MACE-MPA-0 (machine-learned potential) run on Sr3PbO5 (P-43m) finished: volume = 19.2 Å³/atom